First-principles data

compound	symmetry	system	theory	result
ilmenite-type zinc metasilicate	-	Fe<sub>Zn</sub>, 1 of 8 replaced	r2SCAN+rVV10	calculated largest spacing between adjacent energy levels near the Fermi level 2.313 eV; calculated energy gap between occupied and unoccupied states 0.000 eV
monoclinic RhPt<sub>2</sub>Cu<sub>8</sub>	C2/m	neutral C<sub>i</sub>, simulation box of 33 atoms	r2SCAN	mean density of states in a window of roughly ±0.4 eV centred on E<sub>F</sub> 0.444 states/eV per atom